formula  theory  remark  result
PbSn0.75Ti0.25O3/CaSnO3 heterojunction, pseudomorphic on PbSn0.75Ti0.25O3(001)  a dielectric-dependent hybrid with spin–orbit coupling  this method failed a lab check: barrier for electrons  conduction-band edge of CaSnO3 above that of PbSn0.75Ti0.25O3 -0.0893 eV
In0.25Ga0.75As0.125Sb0.875/In0.125Al0.625Ga0.25As0.1875Sb0.8125 on GaSb(001)  HSE06 with spin–orbit coupling  -  conduction-band edge of In0.125Al0.625Ga0.25As0.1875Sb0.8125 above that of In0.25Ga0.75As0.125Sb0.875 0.589 eV; valence-band edge of In0.25Ga0.75As0.125Sb0.875 above that of In0.125Al0.625Ga0.25As0.1875Sb0.8125 0.351 eV; calculated energy gap of In0.25Ga0.75As0.125Sb0.875 0.361 eV; calculated energy gap of In0.125Al0.625Ga0.25As0.1875Sb0.8125 1.30 eV
InAs/In0.1875Al0.8125As0.5625Sb0.4375 heterojunction, pseudomorphic on InP(001)  HSE06 with spin–orbit coupling  -  conduction-band edge of In0.1875Al0.8125As0.5625Sb0.4375 above that of InAs 1.14 eV; valence-band edge of InAs above that of In0.1875Al0.8125As0.5625Sb0.4375 0.0931 eV; calculated energy gap of InAs 0.319 eV; calculated energy gap of In0.1875Al0.8125As0.5625Sb0.4375 1.55 eV
InAsSb (6.25% Sb)/In0.1875Al0.8125As0.6875Sb0.3125 heterojunction, pseudomorphic on InAs(001)  HSE06 with spin–orbit coupling  -  conduction-band edge of In0.1875Al0.8125As0.6875Sb0.3125 above that of InAs0.9375Sb0.0625 1.10 eV; valence-band edge of InAs0.9375Sb0.0625 above that of In0.1875Al0.8125As0.6875Sb0.3125 0.0471 eV; calculated energy gap of InAs0.9375Sb0.0625 0.212 eV; calculated energy gap of In0.1875Al0.8125As0.6875Sb0.3125 1.36 eV
InAs/AlAsSb (50% Sb) heterojunction, pseudomorphic on InP(001)  HSE06 with spin–orbit coupling  -  conduction-band edge of AlAs0.5Sb0.5 above that of InAs 1.08 eV; valence-band edge of InAs above that of AlAs0.5Sb0.5 0.165 eV; calculated energy gap of InAs 0.319 eV; calculated energy gap of AlAs0.5Sb0.5 1.57 eV
CdSe/MgSe0.625Te0.375 on GaSb(110)  HSE06 with spin–orbit coupling  -  conduction-band edge of MgSe0.625Te0.375 above that of CdSe 1.32 eV; valence-band edge of CdSe above that of MgSe0.625Te0.375 0.136 eV; calculated energy gap of CdSe 1.39 eV; calculated energy gap of MgSe0.625Te0.375 2.84 eV
GaAsSb (81.25% Sb)/AlAs heterojunction, pseudomorphic on In0.34Al0.66As(001)  HSE06 with spin–orbit coupling  -  conduction-band edge of AlAs above that of GaAs0.1875Sb0.8125 -0.211 eV; valence-band edge of GaAs0.1875Sb0.8125 above that of AlAs 1.29 eV; calculated energy gap of GaAs0.1875Sb0.8125 0.683 eV; calculated energy gap of AlAs 1.76 eV
Hg0.3125Zn0.375Cd0.3125S0.375Se0.5Te0.125/CdS on InP(001)  HSE06 with spin–orbit coupling  -  conduction-band edge of CdS above that of Hg0.3125Zn0.375Cd0.3125S0.375Se0.5Te0.125 0.260 eV; valence-band edge of Hg0.3125Zn0.375Cd0.3125S0.375Se0.5Te0.125 above that of CdS 0.798 eV; calculated energy gap of Hg0.3125Zn0.375Cd0.3125S0.375Se0.5Te0.125 1.03 eV; calculated energy gap of CdS 2.09 eV
ZnMgSe (75% Zn)/InAlP (12.5% In) heterojunction, pseudomorphic on GaAs0.6875P0.3125(110)  HSE06 with spin–orbit coupling  this method failed a lab check: barrier for electrons  conduction-band edge of In0.125Al0.875P above that of Zn0.75Mg0.25Se -0.151 eV
β-Al0.25In0.25Ga1.5O3/β-Al1.5In0.25Ga0.25O3 heterojunction, pseudomorphic on β-Ga2O3(010)  a dielectric-dependent hybrid with spin–orbit coupling  -  conduction-band edge of β-Al1.5In0.25Ga0.25O3 above that of β-Al0.25In0.25Ga1.5O3 0.958 eV; calculated energy gap of β-Al0.25In0.25Ga1.5O3 5.02 eV; calculated energy gap of β-Al1.5In0.25Ga0.25O3 6.18 eV
In0.625Ga0.375As0.8125P0.1875/In0.125Al0.875As on InP(001)  HSE06 with spin–orbit coupling  -  conduction-band edge of In0.125Al0.875As above that of In0.625Ga0.375As0.8125P0.1875 0.691 eV; valence-band edge of In0.625Ga0.375As0.8125P0.1875 above that of In0.125Al0.875As 0.263 eV; calculated energy gap of In0.625Ga0.375As0.8125P0.1875 0.725 eV; calculated energy gap of In0.125Al0.875As 1.68 eV
Zn0.6875Cd0.3125Se/ZnSe0.75Te0.25 on Zn0.75Cd0.25Se(001)  HSE06 with spin–orbit coupling  -  conduction-band edge of ZnSe0.75Te0.25 above that of Zn0.6875Cd0.3125Se 0.389 eV; valence-band edge of Zn0.6875Cd0.3125Se above that of ZnSe0.75Te0.25 -0.355 eV; calculated energy gap of Zn0.6875Cd0.3125Se 1.91 eV; calculated energy gap of ZnSe0.75Te0.25 1.94 eV
GaAsP (31.25% P)/ZnSTe (37.5% Te) heterojunction, pseudomorphic on Ge(110)  HSE06 with spin–orbit coupling  this method failed a lab check: barrier for electrons  conduction-band edge of ZnS0.625Te0.375 above that of GaAs0.6875P0.3125 0.0569 eV
PbTiO3/CaSnO3 heterojunction, pseudomorphic on AgNbO3(001)  a dielectric-dependent hybrid with spin–orbit coupling  this method failed a lab check: barrier for electrons  conduction-band edge of CaSnO3 above that of PbTiO3 0.766 eV
InGaAs (31.25% In)/InAlAs (50% In) heterojunction, pseudomorphic on In0.25Ga0.75As(001)  HSE06 with spin–orbit coupling  -  conduction-band edge of In0.5Al0.5As above that of In0.3125Ga0.6875As 0.446 eV; valence-band edge of In0.3125Ga0.6875As above that of In0.5Al0.5As 0.237 eV; calculated energy gap of In0.3125Ga0.6875As 0.809 eV; calculated energy gap of In0.5Al0.5As 1.49 eV
ZnO/MgZnO (31.25% Mg) heterojunction, pseudomorphic on ZnO(0001)  HSE06 with spin–orbit coupling  -  conduction-band edge of Mg0.3125Zn0.6875O above that of ZnO 0.395 eV; calculated energy gap of ZnO 2.47 eV; calculated energy gap of Mg0.3125Zn0.6875O 3.15 eV
AlGaN (25% Al)/AlN heterojunction, pseudomorphic on AlN(0001)  HSE06 with spin–orbit coupling  -  conduction-band edge of AlN above that of Al0.25Ga0.75N 1.14 eV; calculated energy gap of Al0.25Ga0.75N 3.86 eV; calculated energy gap of AlN 5.64 eV
CaSnO3/PbTiO3 heterojunction, pseudomorphic on NdGaO3(001)  a dielectric-dependent hybrid with spin–orbit coupling  this method failed a lab check: barrier for electrons  conduction-band edge of PbTiO3 above that of CaSnO3 -0.998 eV
InGaAs (50% In)/In0.875Ga0.125As0.25P0.75 heterojunction, pseudomorphic on InP(001)  HSE06 with spin–orbit coupling  -  conduction-band edge of In0.875Ga0.125As0.25P0.75 above that of In0.5Ga0.5As 0.187 eV; valence-band edge of In0.5Ga0.5As above that of In0.875Ga0.125As0.25P0.75 0.295 eV; calculated energy gap of In0.5Ga0.5As 0.652 eV; calculated energy gap of In0.875Ga0.125As0.25P0.75 1.13 eV
In0.375Ga0.625As0.8125Sb0.1875/Al0.5Ga0.5As0.25Sb0.75 heterojunction, pseudomorphic on InP(001)  HSE06 with spin–orbit coupling  -  conduction-band edge of Al0.5Ga0.5As0.25Sb0.75 above that of In0.375Ga0.625As0.8125Sb0.1875 0.893 eV; valence-band edge of In0.375Ga0.625As0.8125Sb0.1875 above that of Al0.5Ga0.5As0.25Sb0.75 -0.213 eV; calculated energy gap of In0.375Ga0.625As0.8125Sb0.1875 0.505 eV; calculated energy gap of Al0.5Ga0.5As0.25Sb0.75 1.19 eV
GaAs0.5Sb0.5/In0.25Al0.75As on In0.26Ga0.74As(001)  HSE06 with spin–orbit coupling  -  conduction-band edge of In0.25Al0.75As above that of GaAs0.5Sb0.5 0.186 eV; valence-band edge of GaAs0.5Sb0.5 above that of In0.25Al0.75As 0.923 eV; calculated energy gap of GaAs0.5Sb0.5 0.822 eV; calculated energy gap of In0.25Al0.75As 1.93 eV
LaAl0.25Y0.75O3/KTa0.5Sb0.5O3 heterojunction, pseudomorphic on LaScO3(001)  a dielectric-dependent hybrid with spin–orbit coupling  this method failed a lab check: barrier for electrons  conduction-band edge of KTa0.5Sb0.5O3 above that of LaAl0.25Y0.75O3 -2.30 eV
In0.375Ga0.625As/Al0.3125Ga0.6875As0.625P0.375 on In0.25Ga0.75As(001)  HSE06 with spin–orbit coupling  -  conduction-band edge of Al0.3125Ga0.6875As0.625P0.375 above that of In0.375Ga0.625As 0.580 eV; valence-band edge of In0.375Ga0.625As above that of Al0.3125Ga0.6875As0.625P0.375 0.238 eV; calculated energy gap of In0.375Ga0.625As 0.770 eV; calculated energy gap of Al0.3125Ga0.6875As0.625P0.375 1.59 eV
PbTiO3/CaSnO3 heterojunction, pseudomorphic on Sr0.5Pb0.5Hf0.5Ti0.5O3(001)  a dielectric-dependent hybrid with spin–orbit coupling  this method failed a lab check: barrier for electrons  conduction-band edge of CaSnO3 above that of PbTiO3 0.521 eV
Hg0.375Zn0.625S0.25Te0.75/MgS heterojunction, pseudomorphic on Zn0.5625Cd0.4375Se(001)  HSE06 with spin–orbit coupling  -  conduction-band edge of MgS above that of Hg0.375Zn0.625S0.25Te0.75 1.01 eV; valence-band edge of Hg0.375Zn0.625S0.25Te0.75 above that of MgS 2.47 eV; calculated energy gap of Hg0.375Zn0.625S0.25Te0.75 0.822 eV; calculated energy gap of MgS 4.31 eV
In0.0625Al0.4375Ga0.5N/AlN on AlN(10−10)  HSE06 with spin–orbit coupling  -  conduction-band edge of AlN above that of In0.0625Al0.4375Ga0.5N 1.01 eV; calculated energy gap of In0.0625Al0.4375Ga0.5N 4.04 eV; calculated energy gap of AlN 5.64 eV
AlAsSb (43.75% Sb)/InAlP (81.25% In) heterojunction, pseudomorphic on InP(001)  HSE06 with spin–orbit coupling  -  conduction-band edge of In0.8125Al0.1875P above that of AlAs0.5625Sb0.4375 -0.316 eV; valence-band edge of AlAs0.5625Sb0.4375 above that of In0.8125Al0.1875P 0.439 eV; calculated energy gap of AlAs0.5625Sb0.4375 1.55 eV; calculated energy gap of In0.8125Al0.1875P 1.68 eV
GaAsSb (56.25% Sb)/InAlAs (6.25% In) heterojunction, pseudomorphic on In0.125Al0.875As(001)  HSE06 with spin–orbit coupling  -  conduction-band edge of In0.0625Al0.9375As above that of GaAs0.4375Sb0.5625 -0.0393 eV; valence-band edge of GaAs0.4375Sb0.5625 above that of In0.0625Al0.9375As 1.19 eV; calculated energy gap of GaAs0.4375Sb0.5625 0.786 eV; calculated energy gap of In0.0625Al0.9375As 1.93 eV
InGaAs (81.25% In)/In0.25Al0.1875Ga0.5625Sb heterojunction, pseudomorphic on InAs(001)  HSE06 with spin–orbit coupling  -  conduction-band edge of In0.25Al0.1875Ga0.5625Sb above that of In0.8125Ga0.1875As 1.02 eV; valence-band edge of In0.8125Ga0.1875As above that of In0.25Al0.1875Ga0.5625Sb -0.582 eV; calculated energy gap of In0.8125Ga0.1875As 0.262 eV; calculated energy gap of In0.25Al0.1875Ga0.5625Sb 0.699 eV
GaAs0.375Sb0.625/In0.1875Al0.8125As on In0.1875Al0.8125As(001)  HSE06 with spin–orbit coupling  -  conduction-band edge of In0.1875Al0.8125As above that of GaAs0.375Sb0.625 0.0785 eV; valence-band edge of GaAs0.375Sb0.625 above that of In0.1875Al0.8125As 1.17 eV; calculated energy gap of GaAs0.375Sb0.625 0.722 eV; calculated energy gap of In0.1875Al0.8125As 1.97 eV
β-(Al0.125Ga0.875)2O3/β-Al0.75In0.25GaO3 heterojunction, pseudomorphic on β-Ga2O3(010)  a dielectric-dependent hybrid with spin–orbit coupling  -  conduction-band edge of β-Al0.75In0.25GaO3 above that of β-(Al0.125Ga0.875)2O3 0.256 eV; calculated energy gap of β-(Al0.125Ga0.875)2O3 5.24 eV; calculated energy gap of β-Al0.75In0.25GaO3 5.54 eV
Ge/In0.3125Ga0.6875As0.625P0.375 heterojunction, pseudomorphic on GaAs(110)  HSE06 with spin–orbit coupling  this method failed a lab check: barrier for electrons  conduction-band edge of In0.3125Ga0.6875As0.625P0.375 above that of Ge 0.00649 eV